DFT results

Task: estimate the PBEsol result for Ca2CdC3N6 (space group C2/m).
Answer: orientationally averaged effective hole mass (harmonic average) 1.084 m_0, VRH shear modulus G 20.25 GPa, Hill Young's modulus EH 56.07 GPa, maximum phonon frequency at Γ (simulation cell) 2070 cm⁻¹, enthalpy of mixing ΔH_mix from the R-3m end members CaCN2 and CdCN2 0.820 meV/atom and Poisson's ratio (Voigt–Reuss–Hill average) 0.385

Task: estimate the GLLB-SC result for Ga6P5As (space group C2).
Answer: orientationally averaged effective hole mass (harmonic average) 0.210 m_0

Q: What does LDA give for a two-dimensional (2D) nanosheet of indium monotelluride (space group P-6m2) (1-layer)?
A: The orientationally averaged effective hole mass (harmonic average) is 3.178 m_0.

In experiments on GaSe (P63/mmc), the hole mass is 0.2 m_e (hexagonal, along c).
Q: What does r2SCAN+D3(BJ) give for β-gallium selenide?
A: The orientationally averaged effective hole mass (harmonic average) is 0.315 m_0.

Task: estimate the PBE result for MgSiO3 (space group C2/m) (remark: doubtful).
Answer: orientationally averaged effective hole mass (harmonic average) 5.958 m_0

Q: What does r2SCAN give for ordered Zn0.5Cd0.25Hg0.25Se (space group P-42m)?
A: The orientationally averaged effective hole mass (harmonic average) is 0.166 m_0.

Task: estimate the PBEsol result for ordered Sc0.5In0.5N (space group P3m1).
Answer: orientationally averaged effective hole mass (harmonic average) 0.568 m_0, VRH shear modulus G 37.59 GPa, Hill Young's modulus EH 101.5 GPa, single-crystal elastic constant C11 227.3 GPa, single-crystal elastic constant C12 136.9 GPa and single-crystal elastic constant C13 114.9 GPa

Q: What does r2SCAN give for K2NaTaNb2O9 (space group Pm) (remark: doubtful)?
A: The orientationally averaged effective hole mass (harmonic average) is 1.617 m_0.

Task: estimate the PBE result for Sc5InN6 (space group C2/m).
Answer: orientationally averaged effective hole mass (harmonic average) 0.491 m_0

Task: estimate the r2SCAN+D3(BJ)+SOC result for ordered In0.5Ga0.5Se (space group P-3m1).
Answer: orientationally averaged effective hole mass (harmonic average) 0.215 m_0

Task: estimate the PBE result for ordered Ba0.5Sr0.5ZrO3 (space group I-42m) (remark: doubtful).
Answer: orientationally averaged effective hole mass (harmonic average) 2.345 m_0

Q: What does PBE give for ordered SrHf0.5Ti0.5O3 (space group I4/m) (remark: doubtful)?
A: The orientationally averaged effective hole mass (harmonic average) is 1.783 m_0.